Computed values

[r²SCAN+rVV10] Pt(111)/ZrO2-terminated cubic perovskite-structured BaZrO3(001) interface (remark: this method failed a lab check: a work of adhesion's change between two substrates): interface separation energy = 1.43 J/m2, min(W_sep, 2γ_metal) = 1.43 J/m2, contact angle θ = 109 deg
[r²SCAN+rVV10] film of D03 Fe3Si(100) on rhombohedral NaYS2(10-14) (remark: this method failed a lab check: work of separation): work of separation per unit area = 1.27 J/m2
[r²SCAN+rVV10] Immm RbO(011) on P-421m AgYTe2(100): work of separation per unit area = 0.284 J/m2, minimum interfacial distance = 3.68 angstrom, interface dipole potential step ΔV = -2.72 eV
[r²SCAN+rVV10] P63/mmc Mg(0001) on F-43m BAs(110) (remark: this method failed a lab check: work of separation): work of separation per unit area = 1.67 J/m2
[r²SCAN+rVV10] film of WC-type ZrTe(10-11) on monoclinic ZnSiO3(010) (remark: this method failed a lab check: work of separation): work of separation per unit area = 1.69 J/m2
[r²SCAN+rVV10] film of zircon-type CaCrO4(110) on orthorhombic LaYO3(110): work of separation per unit area = 1.21 J/m2, minimum interfacial distance = 2.25 angstrom, interface dipole potential step ΔV = 1.75 eV
[r²SCAN+rVV10] film of monoclinic Lu2SiO5(11-1) on orthorhombic Sr2Ge(010): work of separation per unit area = 1.51 J/m2, minimum interfacial distance = 2.46 angstrom, interface dipole potential step ΔV = -0.885 eV
[r²SCAN+rVV10] I4/mcm SrS2(100) on P63/mmc SrCuAs(0001), fit 3: work of separation per unit area = 1.33 J/m2, minimum interfacial distance = 2.59 angstrom, interface dipole potential step ΔV = 1.26 eV
[r²SCAN+rVV10] film of tetragonal WSi2(110) on monoclinic InGa3N4(010) [wurtzite (11-20)] (remark: this method failed a lab check: work of separation): work of separation per unit area = 2.02 J/m2
[r²SCAN+rVV10] Fm-3m Pd(111) on R-3m HgIn(01-12): work of separation per unit area = 3.03 J/m2, minimum interfacial distance = 2.62 angstrom, contact potential difference (CPD) = 1.25 eV
[r²SCAN+rVV10] P63/mmc C(0001) on Fm-3m MgSe(100) (remark: this method failed a lab check: work of separation): work of separation per unit area = 0.323 J/m2
[r²SCAN+rVV10] Al3Sc(111)/fluorite-structured SrF2(111) interface (remark: this method failed a lab check: a work of adhesion's change between two substrates): interface separation energy = 0.490 J/m2, min(W_sep, 2γ_metal) = 0.485 J/m2, contact angle θ = 133 deg